Computed values

CeAl2CmO6 in No. 44 by r²SCAN+U -> mean Bader basin volume V_Bader of Ce 15.9 Å3, mean Bader basin volume V_Bader of Al 3.1 Å3, mean Bader volume per curium atom 15.8 Å3, mean Bader basin volume V_Bader of O 11.5 Å3
Al10 Ca1 Pd2 in No. 63 by r²SCAN -> mean Bader basin volume V_Bader of Ca 13.6 Å3, mean Bader basin volume V_Bader of Pd 29.2 Å3, mean Bader basin volume V_Bader of Al 14.5 Å3
Sc3 Si3 Zn2 in No. 63 by r²SCAN -> mean Bader basin volume V_Bader of Sc 12.0 Å3, mean Bader basin volume V_Bader of Zn 16.4 Å3, mean Bader basin volume V_Bader of Si 22.3 Å3
Ge3 Ni1 Sc3 in No. 12 by r²SCAN -> mean Bader basin volume V_Bader of Sc 11.7 Å3, mean Bader basin volume V_Bader of Ni 15.8 Å3, mean Bader basin volume V_Bader of Ge 24.0 Å3